Formula	Space group	System	Method	Remark	Result
NbMoSi	P-62m	(10-10) facet, 6.0 Å film	r²SCAN	-	vacuum work function 4.41 eV
Be2Ge2PSb3	C2	-	r²SCAN	-	Hill shear modulus 46.28 GPa; E_VRH 112.1 GPa; Hill-averaged Poisson ratio 0.211; polycrystalline longitudinal sound velocity 5.025 km/s; transverse elastic wave velocity in the polycrystal 3.042 km/s; θD from the mean sound velocity 350.9 K
La3CuO6	P2/m	(1 1 0) facet, 9.5 Å film	LDA	doubtful: it includes the strain energy of another functional's geometry	surface energy per unit area 0.92 J m-2
Ba3OS2	P-3m1	neutral O vacancy, 24-atom cell	r²SCAN	doubtful: the moment doesn't fit the electron count, so bands are partly filled on this k-mesh	total spin magnetic moment of the cell 1.012 Bohr magnetons; maximum spin magnetic moment on a single atom 0.019 Bohr magnetons